First-principles data

| Crystal | Space group | Case | Method | Remark | Result | observed |
|---|---|---|---|---|---|---|
| rutile VO2 | No. 136 | spins ferromagnetic | PBE | - | lattice parameter a 4.589 Å; unit-cell edge length c 2.843 Å; D_calc 4.601 g/cc; mean nearest-neighbour (NN) spacing 1.925 Å | VO2 (rutile, P42/mnm): a = 4.54 Å (X-ray diffraction); VO2 (tetragonal, P42/mnm): density 4.65 g/cm³ (theoretical density) |
| Ba2ZrTiO6 | No. 123 | -1.5% uniaxial strain along [110] | PET-OMat-S+D3(BJ) (machine-learned potential) | - | cell volume per atom 13.8 Å³/atom | - |
| CuO | No. 225 | - | rSCAN | - | density of states N(E) averaged over approximately EF ± 0.2 eV 0.723 states/eV per atom; average vF 4.682 10⁵ m/s | - |
| Sc2Te3 | - | nanosheet | HSE06 | - | ionization energy 5.78 eV | - |
| InAlBi2 | No. 166 | - | PBE | - | lattice parameter a 4.268 Å; unit-cell edge length c 22.27 Å; D_calc 7.939 g/cc; mean nearest-neighbour (NN) spacing 3.021 Å; shortest Al–X distance (X in the first shell) 2.952 Å; distance from Al to its farthest first-shell neighbor 2.952 Å | - |
| Ta2Ti3Si | P63/mmc | - | PET-OMat-S (machine-learned potential) | doubtful: it relaxed to a cell whose proportions differ from the given one's by over 8% | elastic tensor component C44 61.18 GPa; Poisson's ratio (Hill) 0.324; isotropic aggregate VP 4.980 km/s; polycrystalline transverse sound velocity 2.539 km/s; elastic Debye temperature θD 330.4 K | - |
| Cd6SSe2Te3 | No. 156 | on the lattice of Hg6SSe2Te3 | B3LYP | - | computed smallest valence-to-conduction band gap at the same k-point 1.157 eV | - |
| ZrSiN2O | Cc | - | PBE | doubtful: it includes the strain energy of another functional's geometry | enthalpy of formation -1.79 eV/atom | - |
| TaMo | No. 65 | - | r²SCAN+D3(BJ)+SOC | - | cell volume per atom 16.5 Å³/atom | - |
| Sn5S4Se | No. 71 | -2% biaxial strain in the (001) plane | LDA | - | cell volume per atom 23.0 Å³/atom | - |
| WMoS2Se2 | P-6m2 | +1% biaxial strain in the (0001) plane | rev-vdW-DF2 | - | strain energy 2.982 meV atom⁻¹; average in-plane stress (tensile positive) 2.396 GPa | - |
| MgAl2O4 spinel | Fd-3m | - | LDA | doubtful: it includes the strain energy of another functional's geometry | energy relative to the R3m phase -52.77 meV atom⁻¹ | - |
| wurtzite BeTe | No. 186 | - | PBEsol | - | shear modulus (VRH average) 40.47 GPa; Young's modulus E in the Hill approximation 99.15 GPa; elastic tensor component C11 119.0 GPa; elastic tensor component C12 35.61 GPa; elastic tensor component C13 23.34 GPa | - |
| WTiSSe3 | P3m1 | - | PBE+D3(BJ) | - | cell volume per atom 19.7 Å³/atom | - |
| MnCoSeTe | No. 156 | +1.5% uniaxial strain along [0001], other dimensions held | PET-OMat-S (machine-learned potential) | - | strain energy 1.068 meV atom⁻¹; uniaxial stress σ (positive in tension) 1.208 GPa | - |
| ZrSSe | No. 160 | - | TPSS | doubtful: it includes the strain energy of another functional's geometry | enthalpy of formation -1.32 eV/atom | - |
| Si2GeO6 | No. 5 | +2.4% biaxial strain in the (001) plane, other dimensions held | GLLB-SC | doubtful | harmonic mean of the directional hole effective masses 4.012 m0 | - |
| ZrO2 | P42/nmc | - | r2SCAN | - | computed band gap 4.66 eV | band gap 5.8 eV (tetragonal) |
| hcp Rh | P63/mmc | at 3 GPa | r2SCAN | - | relative volume variation -1.039 % | - |
| α-Pt2Si | - | +2.4% biaxial strain in the (110) plane | r2SCAN | without LO-TO splitting | highest Γ-point phonon frequency 303 1/cm | - |
| Sr2CoVO6 | P4/mmm | at 8 GPa | LDA | - | density of states N(E) averaged over approximately EF ± 0.2 eV 0.423 states/eV per atom; spin polarization near the Fermi level -65.06 % | - |
| Fe2PtNi9 | No. 123 | - | PBE | - | enthalpy of formation -0.08 eV/atom | - |
| InAl2P3 | P3m1 | +1% uniaxial strain along [1-100] | LDA | - | computed band gap 1.10 eV | - |
| In2GeSiO7 | No. 8 | -1.5% biaxial strain in the (001) plane | r2SCAN | - | effective mass of electrons 0.32 m0 | - |